With DFT (r2SCAN), we obtain for a hydrogen interstitial in wurtzite GaN (P63mc) (q = -1) a distance between H and its 3 nearest Ga neighbours of 1.83 Å, a H–Ga stretching force constant for the 3 nearest Ga neighbors of 1.2 eV/Å², a distance between H and its 3 nearest N neighbours of 2.32 Å, a H–N stretching force constant for the 3 nearest N neighbors of 2.8 eV/Å², an interatomic distance r between H and its 4th–6th closest N atoms of 2.36 Å and a bond-stretching force constant k between H and its 4th through 6th closest N atoms of 3.3 eV/Å².